Relaxed structures from a DFT study of Zn on Ga's site next to a vacancy of P in GaP (F-43m)

They can include metastable forms, forms that only their symmetry keeps from distorting, and reference structures, such as a clean host or a free molecule. Many lattices were held, and may come from another functional. Learned potentials proposed many of the starting structures, and made any amorphous part.

A supercell with the defect (107 Ga, 107 P and 1 Zn atoms), relaxed in r2SCAN:
215
Lattice="0 0 16.3558 0 16.3559 0 -16.3559 0 0" pbc="T T T"
Ga -10.921 5.469 0.012
Ga -13.633 8.181 0.001
Ga -8.332 2.88 0.139
Zn -5.251 16.155 0.186
P -1.373 4.089 1.348
P -4.097 6.796 1.348
P -9.54 12.277 1.348
P -12.248 15.001 1.348
P -9.536 1.336 1.376
P -14.996 1.362 1.358
P -4.09 1.385 1.368
P -12.272 4.089 1.362
P -6.788 4.085 1.376
P -14.998 6.816 1.357
P -9.541 6.82 1.362
P -12.268 9.546 1.357
P -6.814 9.544 1.358
P -1.366 9.535 1.356
P -14.986 12.27 1.356
P -4.09 12.274 1.359
P -6.837 14.994 1.368
P -1.37 14.994 1.359
Ga -13.623 0.001 2.712
Ga -2.728 0.015 2.724
Ga -10.913 2.739 2.737
Ga -0.011 2.725 2.716
Ga -2.727 5.448 2.72
Ga -13.638 5.456 2.727
Ga -8.191 5.461 2.737
Ga -10.908 8.186 2.727
Ga -5.453 8.171 2.712
Ga -0.003 8.178 2.725
Ga -13.63 10.907 2.725
Ga -8.177 10.915 2.716
Ga -2.729 10.905 2.718
Ga -10.9 13.631 2.72
Ga -5.467 13.632 2.724
Ga -0.001 13.633 2.718
Ga -5.431 2.702 2.751
Ga -8.154 16.335 2.751
P -12.268 1.36 4.089
P -6.813 1.361 4.107
P -1.356 1.362 4.095
P -15.001 4.088 4.083
P -9.542 4.09 4.097
P -4.089 4.097 4.098
P -12.27 6.818 4.087
P -6.812 6.816 4.089
P -1.367 6.812 4.086
P -14.993 9.541 4.087
P -9.54 9.549 4.083
P -4.09 9.532 4.08
P -12.264 12.271 4.086
P -6.814 12.26 4.095
P -1.361 12.265 4.083
P -14.984 14.994 4.08
P -9.549 14.993 4.098
P -4.087 14.991 4.084
Ga -2.725 13.629 5.448
Ga -16.345 -0.001 5.452
Ga -10.905 -0.001 5.459
Ga -13.639 2.729 5.452
Ga -8.177 2.725 5.461
Ga -2.724 2.724 5.453
Ga -10.911 5.459 5.457
Ga -5.451 5.453 5.459
Ga -0.004 5.451 5.452
Ga -13.633 8.181 5.454
Ga -8.181 8.187 5.452
Ga -2.728 8.176 5.451
Ga -10.903 10.908 5.452
Ga -5.451 10.893 5.452
Ga 0 10.904 5.451
Ga -13.628 13.632 5.451
Ga -8.176 13.628 5.453
Ga -5.443 16.347 5.458
P -14.99 1.362 6.828
P -9.543 1.363 6.818
P -4.085 1.361 6.817
P -12.276 4.091 6.814
P -6.815 4.091 6.818
P -1.365 4.087 6.82
P -14.996 6.815 6.815
P -9.543 6.824 6.814
P -4.09 6.814 6.821
P -12.267 9.544 6.815
P -6.814 9.538 6.828
P -1.363 9.538 6.813
P -14.99 12.267 6.813
P -9.539 12.269 6.82
P -4.085 12.257 6.811
P -12.266 14.993 6.821
P -6.813 14.989 6.816
P -1.353 14.989 6.811
Ga -13.618 0.002 8.191
Ga -8.171 0.003 8.179
Ga -10.911 2.727 8.175
Ga -5.455 2.719 8.179
Ga -0.011 2.723 8.191
Ga -2.73 5.446 8.185
Ga -13.637 5.453 8.183
Ga -8.179 5.459 8.175
Ga -10.905 8.185 8.183
Ga -5.454 8.166 8.191
Ga -0.002 8.176 8.18
Ga -13.628 10.906 8.18
Ga -8.175 10.914 8.191
Ga -2.724 10.898 8.18
Ga -16.35 13.628 8.18
Ga -10.898 13.634 8.185
Ga -5.449 13.621 8.173
Ga -2.717 16.353 8.173
P -6.814 1.362 9.545
P -14.999 4.087 9.549
P -9.553 4.101 9.522
P -4.096 4.08 9.547
P -12.272 6.82 9.542
P -1.366 6.81 9.545
P -14.992 9.54 9.541
P -9.539 9.547 9.549
P -4.089 9.531 9.545
P -12.262 12.269 9.545
P -1.356 12.26 9.54
P -14.983 14.993 9.545
P -9.532 15 9.547
P -4.075 14.979 9.523
P -12.25 1.364 9.558
P -1.38 1.361 9.56
P -6.816 6.798 9.558
P -6.812 12.284 9.559
Ga -10.873 0.006 10.927
Ga -13.63 2.725 10.906
Ga -8.197 2.745 10.883
Ga -2.763 2.715 10.934
Ga -5.458 5.42 10.927
Ga -0.013 5.445 10.915
Ga -10.906 5.455 10.899
Ga -13.633 8.181 10.909
Ga -8.177 8.178 10.906
Ga -2.731 8.165 10.913
Ga -16.353 10.901 10.909
Ga -10.896 10.917 10.915
Ga -5.45 10.9 10.903
Ga -13.617 13.635 10.913
Ga -2.72 13.624 10.9
Ga -8.167 13.667 10.934
Ga -5.431 16.335 10.888
Ga -16.352 16.354 10.903
P -4.138 1.344 12.299
P -14.993 1.363 12.268
P -9.493 1.374 12.289
P -6.826 4.041 12.289
P -12.266 4.092 12.265
P -1.381 4.074 12.277
P -14.998 6.811 12.269
P -9.544 6.814 12.265
P -4.101 6.796 12.276
P -12.262 9.546 12.269
P -6.815 9.541 12.269
P -1.365 9.533 12.269
P -14.985 12.269 12.269
P -9.526 12.285 12.277
P -4.086 12.259 12.257
P -12.248 15.005 12.276
P -6.796 15.042 12.298
P -1.355 14.99 12.257
Ga -13.629 0.001 13.63
Ga -10.909 2.708 13.608
Ga -0.009 2.716 13.635
Ga -13.634 5.448 13.629
Ga -2.802 5.373 13.64
Ga -8.16 5.457 13.608
Ga -10.9 8.182 13.629
Ga -5.453 8.177 13.63
Ga -0.019 8.159 13.633
Ga -13.61 10.923 13.633
Ga -8.168 10.913 13.635
Ga -2.726 10.903 13.628
Ga -5.438 13.633 13.62
Ga 0.001 13.63 13.628
Ga -10.825 13.707 13.64
Ga -2.729 16.342 13.62
Ga -7.905 0.281 13.707
Ga -5.732 2.453 13.708
P -12.264 1.366 14.992
P -1.375 1.357 14.992
P -4.219 3.95 14.96
P -14.997 4.087 14.991
P -9.557 4.105 14.963
P -12.271 6.819 14.987
P -6.818 6.812 14.992
P -1.404 6.773 14.983
P -14.99 9.538 14.985
P -9.539 9.545 14.991
P -4.09 9.54 14.992
P -12.225 12.308 14.983
P -6.809 12.279 14.992
P -1.355 12.259 14.99
P -14.992 14.994 14.992
P -4.081 14.985 14.96
P -9.402 15.123 14.96
Ga -5.443 5.429 16.321
Ga -2.731 8.168 16.349
Ga -13.62 13.635 16.349
Ga -2.727 13.631 16.334
Ga -10.881 16.347 16.321
Ga -13.635 2.724 16.352
Ga -2.75 2.722 16.35
Ga -0.008 5.451 16.352
Ga -8.176 8.183 16.352
Ga -16.351 10.899 16.354
Ga -10.903 10.912 16.352
Ga -5.45 10.911 16.352
Ga -8.173 13.654 16.35
Ga -0.007 16.354 16.352

A supercell with the defect (255 Ga, 255 P and 1 Zn atoms), relaxed in r2SCAN:
511
Lattice="0 0 21.8077 0 21.8078 0 -21.8078 0 0" pbc="T T T"
Ga -16.358 0 0
Ga -10.917 0.013 0.01
Ga -0.005 0 -0.002
Ga -19.083 2.726 0
Ga -13.632 2.728 0.002
Ga -0.001 5.45 0
Ga -16.356 5.452 0.001
Ga -10.903 5.454 0
Ga -5.451 5.453 -0.002
Ga -19.081 8.177 0
Ga -13.63 8.179 0
Ga -8.178 8.181 -0.001
Ga -2.727 8.179 -0.001
Ga -21.805 10.901 -0.001
Ga -16.354 10.905 0
Ga -10.904 10.909 -0.002
Ga -5.452 10.912 -0.002
Ga -19.083 13.631 -0.001
Ga -16.357 16.355 -0.002
Ga -0.008 16.356 -0.002
Ga -19.085 19.082 -0.001
Ga -8.332 19.236 0.138
Zn -5.252 16.156 0.189
P -4.095 1.347 1.35
P -9.541 12.275 1.349
P -12.25 14.999 1.35
P -1.371 20.445 1.349
P -20.447 1.363 1.36
P -14.993 1.363 1.363
P -9.54 1.365 1.362
P -17.719 4.089 1.363
P -12.267 4.09 1.363
P -6.815 4.089 1.362
P -1.366 4.084 1.361
P -20.445 6.814 1.362
P -14.993 6.815 1.363
P -9.541 6.816 1.363
P -4.089 6.815 1.363
P -17.718 9.542 1.362
P -12.267 9.543 1.36
P -6.814 9.544 1.361
P -1.363 9.541 1.363
P -20.445 12.267 1.363
P -14.988 12.27 1.361
P -4.09 12.275 1.36
P -17.719 14.993 1.363
P -6.837 14.994 1.365
P -1.371 14.994 1.36
P -20.448 17.718 1.361
P -14.993 17.719 1.362
P -9.537 17.689 1.371
P -4.09 17.741 1.365
P -17.72 20.445 1.363
P -12.269 20.444 1.362
P -6.785 20.441 1.371
Ga -19.085 0 2.725
Ga -13.633 0.002 2.728
Ga -8.188 0.006 2.735
Ga -16.357 2.727 2.727
Ga -10.906 2.729 2.728
Ga -5.45 2.719 2.715
Ga -0.001 2.725 2.725
Ga -19.082 5.452 2.726
Ga -13.63 5.453 2.727
Ga -8.178 5.454 2.725
Ga -2.726 5.451 2.724
Ga -16.356 8.178 2.726
Ga -10.904 8.181 2.725
Ga -5.453 8.18 2.724
Ga -0.001 8.179 2.725
Ga -19.083 10.905 2.725
Ga -13.629 10.904 2.725
Ga -8.179 10.912 2.718
Ga -2.73 10.909 2.721
Ga -16.355 13.63 2.724
Ga -10.9 13.628 2.72
Ga -5.467 13.633 2.723
Ga -0.005 13.633 2.721
Ga -8.153 16.334 2.749
Ga -19.084 16.357 2.724
Ga -13.623 16.354 2.715
Ga -2.729 16.371 2.723
Ga -16.358 19.082 2.725
Ga -10.91 19.092 2.735
Ga -5.43 19.057 2.749
Ga -0.008 19.083 2.718
Ga -2.724 21.804 2.72
P -17.72 1.363 4.088
P -12.268 1.364 4.089
P -6.811 1.361 4.088
P -1.365 1.362 4.087
P -20.445 4.089 4.089
P -14.993 4.089 4.089
P -9.541 4.09 4.088
P -4.09 4.084 4.084
P -17.719 6.815 4.089
P -12.267 6.816 4.088
P -6.815 6.815 4.088
P -1.363 6.814 4.088
P -20.445 9.541 4.089
P -14.992 9.541 4.089
P -9.54 9.545 4.085
P -4.088 9.541 4.087
P -17.718 12.267 4.088
P -12.266 12.269 4.087
P -6.815 12.262 4.092
P -1.363 12.267 4.087
P -20.445 14.992 4.087
P -14.988 14.994 4.084
P -9.549 14.993 4.096
P -4.089 14.993 4.083
P -17.719 17.719 4.089
P -12.265 17.715 4.088
P -6.813 17.717 4.105
P -1.358 17.719 4.093
P -20.449 20.444 4.085
P -14.994 20.445 4.088
P -9.54 20.444 4.094
P -4.089 20.453 4.096
Ga -5.452 5.451 5.449
Ga -2.727 13.631 5.448
Ga -16.355 16.356 5.449
Ga -16.357 0.001 5.452
Ga -10.908 0.004 5.456
Ga -5.45 0.001 5.459
Ga -0.001 -0.001 5.45
Ga -19.082 2.726 5.452
Ga -13.631 2.727 5.453
Ga -8.18 2.727 5.451
Ga -2.726 2.725 5.451
Ga -16.356 5.453 5.452
Ga -10.905 5.453 5.452
Ga 0 5.452 5.452
Ga -19.082 8.178 5.452
Ga -13.63 8.179 5.452
Ga -8.179 8.18 5.45
Ga -2.726 8.178 5.45
Ga -16.356 10.904 5.452
Ga -10.903 10.905 5.45
Ga -5.452 10.9 5.453
Ga -0.001 10.905 5.45
Ga -19.082 13.63 5.45
Ga -13.629 13.63 5.451
Ga -8.177 13.628 5.452
Ga -5.444 16.348 5.457
Ga -21.804 16.355 5.453
Ga -10.905 16.354 5.459
Ga -19.084 19.083 5.45
Ga -13.63 19.084 5.451
Ga -8.177 19.08 5.461
Ga -2.724 19.081 5.452
P -20.446 1.363 6.814
P -14.993 1.363 6.815
P -9.541 1.363 6.815
P -4.089 1.366 6.818
P -17.719 4.089 6.815
P -12.267 4.089 6.815
P -6.815 4.088 6.814
P -1.363 4.089 6.815
P -20.445 6.815 6.815
P -14.993 6.815 6.815
P -9.541 6.816 6.814
P -4.089 6.814 6.814
P -17.719 9.541 6.815
P -12.266 9.542 6.814
P -6.815 9.539 6.817
P -1.363 9.541 6.814
P -20.445 12.267 6.814
P -14.993 12.267 6.815
P -9.541 12.267 6.816
P -4.088 12.266 6.813
P -17.718 14.993 6.814
P -12.27 14.993 6.818
P -6.815 14.991 6.817
P -1.362 14.992 6.813
P -20.443 17.719 6.817
P -14.992 17.719 6.814
P -9.543 17.719 6.818
P -4.087 17.719 6.817
P -17.72 20.445 6.814
P -12.267 20.445 6.815
P -6.815 20.447 6.818
P -1.363 20.445 6.816
Ga -19.083 0 8.178
Ga -13.631 0.001 8.179
Ga -8.178 0.001 8.18
Ga -2.726 -0.001 8.179
Ga -16.356 2.726 8.178
Ga -10.905 2.727 8.179
Ga -5.452 2.727 8.18
Ga 0 2.726 8.178
Ga -19.082 5.452 8.178
Ga -13.63 5.453 8.178
Ga -8.179 5.453 8.178
Ga -2.726 5.452 8.178
Ga -16.356 8.178 8.178
Ga -10.904 8.179 8.178
Ga -5.452 8.176 8.179
Ga 0 8.178 8.178
Ga -19.082 10.904 8.178
Ga -13.63 10.904 8.178
Ga -8.177 10.904 8.178
Ga -2.726 10.904 8.177
Ga -16.356 13.63 8.178
Ga -10.903 13.63 8.179
Ga -5.451 13.628 8.178
Ga 0 13.63 8.177
Ga -19.08 16.356 8.179
Ga -13.631 16.356 8.18
Ga -8.176 16.355 8.179
Ga -2.724 16.355 8.178
Ga -16.357 19.083 8.178
Ga -10.905 19.082 8.18
Ga -5.451 19.08 8.179
Ga 0 19.081 8.178
P -17.719 1.363 9.541
P -12.267 1.363 9.541
P -6.815 1.363 9.542
P -1.363 1.363 9.542
P -20.445 4.089 9.541
P -14.993 4.089 9.541
P -9.541 4.09 9.541
P -4.089 4.089 9.542
P -17.719 6.815 9.541
P -12.267 6.815 9.541
P -6.815 6.814 9.543
P -1.363 6.815 9.541
P -20.445 9.541 9.541
P -14.993 9.541 9.541
P -9.541 9.541 9.541
P -4.089 9.54 9.541
P -17.719 12.267 9.541
P -12.267 12.267 9.542
P -6.815 12.267 9.541
P -1.363 12.267 9.541
P -20.444 14.993 9.541
P -14.993 14.993 9.541
P -9.541 14.993 9.541
P -4.088 14.992 9.54
P -17.718 17.719 9.543
P -12.267 17.719 9.542
P -6.815 17.719 9.541
P -1.363 17.719 9.541
P -20.445 20.445 9.541
P -14.993 20.445 9.541
P -9.541 20.445 9.541
P -4.089 20.445 9.541
Ga -16.357 0 10.904
Ga -10.904 0 10.905
Ga -5.452 -0.001 10.905
Ga -0.001 -0.001 10.905
Ga -19.082 2.726 10.904
Ga -13.63 2.726 10.904
Ga -8.178 2.727 10.904
Ga -2.727 2.725 10.905
Ga -5.452 5.45 10.906
Ga -16.356 5.452 10.904
Ga -10.904 5.453 10.904
Ga 0 5.452 10.904
Ga -19.082 8.178 10.904
Ga -13.63 8.178 10.904
Ga -8.178 8.18 10.906
Ga -2.726 8.178 10.904
Ga -16.356 10.904 10.904
Ga -10.903 10.905 10.905
Ga -5.452 10.903 10.904
Ga 0 10.904 10.904
Ga -19.082 13.63 10.904
Ga -13.629 13.631 10.905
Ga -8.177 13.631 10.905
Ga -2.726 13.63 10.904
Ga -16.354 16.356 10.906
Ga -10.903 16.356 10.905
Ga -5.451 16.355 10.904
Ga 0.001 16.356 10.904
Ga -19.084 19.082 10.906
Ga -13.631 19.082 10.904
Ga -8.178 19.082 10.905
Ga -2.727 19.081 10.905
P -20.445 1.363 12.267
P -14.993 1.363 12.267
P -9.541 1.366 12.265
P -4.09 1.361 12.269
P -17.719 4.089 12.267
P -12.267 4.089 12.267
P -6.814 4.085 12.271
P -1.363 4.088 12.267
P -20.445 6.815 12.267
P -14.993 6.815 12.267
P -9.541 6.815 12.268
P -4.089 6.814 12.267
P -17.719 9.541 12.267
P -12.267 9.541 12.267
P -6.816 9.545 12.271
P -1.363 9.54 12.266
P -20.444 12.267 12.266
P -14.992 12.267 12.267
P -9.54 12.268 12.269
P -4.088 12.264 12.265
P -17.717 14.993 12.267
P -12.265 14.994 12.269
P -6.815 14.993 12.267
P -1.36 14.992 12.265
P -20.449 17.72 12.272
P -14.989 17.718 12.271
P -9.541 17.719 12.267
P -4.089 17.719 12.267
P -17.719 20.445 12.268
P -12.27 20.445 12.265
P -6.815 20.445 12.267
P -1.365 20.444 12.269
Ga -19.084 -0.001 13.632
Ga -13.631 0 13.63
Ga -8.177 0.004 13.625
Ga -16.357 2.726 13.63
Ga -10.904 2.727 13.63
Ga -5.454 2.718 13.638
Ga -0.001 2.724 13.631
Ga -2.727 5.45 13.631
Ga -19.082 5.452 13.63
Ga -13.63 5.453 13.63
Ga -8.177 5.452 13.63
Ga -16.356 8.178 13.63
Ga -10.903 8.181 13.632
Ga -5.452 8.177 13.629
Ga 0 8.178 13.63
Ga -19.082 10.904 13.63
Ga -13.628 10.905 13.631
Ga -8.176 10.914 13.64
Ga -2.725 10.903 13.63
Ga -16.354 13.63 13.631
Ga -10.9 13.633 13.634
Ga -5.451 13.626 13.628
Ga 0.001 13.629 13.63
Ga -19.081 16.356 13.629
Ga -13.622 16.358 13.638
Ga -8.173 16.36 13.631
Ga -2.722 16.355 13.628
Ga -16.356 19.081 13.63
Ga -10.908 19.081 13.625
Ga -5.456 19.077 13.631
Ga -0.01 19.079 13.64
Ga -2.729 21.804 13.634
P -6.814 1.348 15.006
P -17.72 1.363 14.993
P -12.269 1.365 14.992
P -1.365 1.36 14.995
P -20.445 4.088 14.993
P -14.993 4.089 14.993
P -9.541 4.089 14.993
P -4.09 4.084 14.996
P -17.719 6.815 14.993
P -12.266 6.816 14.993
P -6.815 6.815 14.993
P -1.363 6.814 14.993
P -20.444 9.54 14.993
P -14.992 9.541 14.993
P -9.54 9.546 14.997
P -4.089 9.538 14.99
P -17.718 12.267 14.993
P -12.264 12.269 14.995
P -6.815 12.283 15.008
P -1.359 12.263 14.991
P -20.442 14.993 14.99
P -14.988 14.993 14.996
P -9.534 14.998 14.996
P -4.079 14.983 14.98
P -17.719 17.719 14.993
P -12.252 17.718 15.006
P -6.814 17.718 14.997
P -1.379 17.719 15.009
P -20.45 20.444 14.997
P -14.993 20.445 14.993
P -4.094 20.438 14.997
P -9.55 20.454 14.976
Ga -10.905 0.001 16.35
Ga -5.434 16.338 16.344
Ga -8.194 19.099 16.339
Ga -16.357 -0.001 16.356
Ga -19.084 2.724 16.357
Ga -13.631 2.727 16.356
Ga -8.176 2.725 16.354
Ga -2.73 2.717 16.362
Ga -0.001 5.45 16.357
Ga -16.356 5.452 16.356
Ga -10.903 5.453 16.356
Ga -5.451 5.452 16.356
Ga -19.082 8.178 16.355
Ga -13.628 8.18 16.357
Ga -8.177 8.18 16.357
Ga -2.726 8.177 16.356
Ga -16.354 10.905 16.356
Ga -10.899 10.914 16.363
Ga -5.45 10.902 16.353
Ga 0.001 10.902 16.357
Ga -19.081 13.63 16.356
Ga -13.621 13.634 16.362
Ga -2.722 13.626 16.353
Ga -8.172 13.662 16.384
Ga -16.356 16.355 16.356
Ga -10.877 16.357 16.377
Ga 0.002 16.354 16.353
Ga -19.084 19.081 16.357
Ga -13.629 19.08 16.354
Ga -2.759 19.076 16.384
Ga -5.453 21.78 16.377
Ga -0.01 21.803 16.363
P -4.097 1.349 17.726
P -20.449 1.359 17.72
P -14.993 1.363 17.719
P -9.543 1.362 17.716
P -17.719 4.088 17.719
P -12.267 4.089 17.719
P -6.815 4.088 17.719
P -1.366 4.085 17.72
P -20.445 6.814 17.719
P -14.992 6.815 17.719
P -9.541 6.815 17.719
P -4.089 6.815 17.719
P -17.718 9.541 17.718
P -12.263 9.545 17.72
P -6.815 9.542 17.719
P -1.363 9.54 17.718
P -20.443 12.266 17.718
P -14.989 12.27 17.72
P -9.531 12.28 17.727
P -4.088 12.261 17.709
P -17.719 14.993 17.719
P -12.253 15.001 17.726
P -6.8 15.038 17.749
P -1.357 14.992 17.709
P -20.446 17.719 17.719
P -14.992 17.719 17.719
P -9.496 17.726 17.738
P -4.135 17.704 17.749
P -17.719 20.445 17.719
P -12.266 20.447 17.716
P -6.822 20.399 17.738
P -1.376 20.435 17.727
Ga -8.157 0.006 19.058
Ga -16.357 2.725 19.082
Ga -10.901 2.728 19.08
Ga -5.452 2.725 19.081
Ga -0.019 2.707 19.084
Ga -19.086 5.448 19.082
Ga -13.629 5.453 19.082
Ga -8.177 5.453 19.081
Ga -2.726 5.451 19.082
Ga -16.352 8.182 19.082
Ga -10.902 8.18 19.083
Ga -5.451 8.18 19.082
Ga 0 8.177 19.081
Ga -19.081 10.904 19.081
Ga -13.611 10.923 19.084
Ga -8.17 10.911 19.088
Ga -2.726 10.905 19.08
Ga -16.355 13.63 19.082
Ga -5.44 13.633 19.073
Ga -0.001 13.63 19.08
Ga -10.833 13.698 19.091
Ga -2.729 16.344 19.073
Ga -19.084 16.355 19.082
Ga -13.629 16.356 19.081
Ga -16.357 19.081 19.081
Ga -10.91 19.061 19.058
Ga -0.007 19.074 19.088
Ga -2.794 21.737 19.091
Ga -19.084 21.806 19.083
Ga -13.632 21.805 19.08
Ga -7.911 16.629 19.158
Ga -5.725 18.815 19.158
P -1.4 1.326 20.437
P -17.72 1.363 20.445
P -12.269 1.365 20.44
P -6.815 1.361 20.444
P -20.455 4.079 20.443
P -14.993 4.089 20.444
P -9.541 4.089 20.445
P -4.089 4.087 20.445
P -17.718 6.814 20.445
P -12.267 6.816 20.445
P -6.815 6.815 20.445
P -1.363 6.814 20.445
P -20.442 9.538 20.444
P -9.54 9.544 20.444
P -4.09 9.542 20.445
P -14.983 9.551 20.443
P -17.718 12.267 20.445
P -12.229 12.304 20.437
P -6.811 12.278 20.444
P -1.356 12.26 20.443
P -20.446 14.994 20.445
P -14.991 14.993 20.445
P -4.083 14.987 20.414
P -9.409 15.114 20.408
P -17.719 17.719 20.445
P -12.265 17.719 20.444
P -1.374 17.715 20.444
P -4.21 20.313 20.408
P -20.448 20.444 20.444
P -14.993 20.445 20.445
P -9.554 20.458 20.412
Ga -8.175 2.728 21.804
Ga -2.728 2.717 21.804
Ga -13.621 13.631 21.804
Ga -2.728 13.632 21.786
Ga -8.176 13.654 21.801
Ga -10.882 16.341 21.771
Ga -13.632 19.078 21.804
Ga -2.75 19.08 21.801
Ga -5.437 21.786 21.771
